La4AlGa3O12 (P-1) | AM05 | calculated bandgap energy: 4.1 eV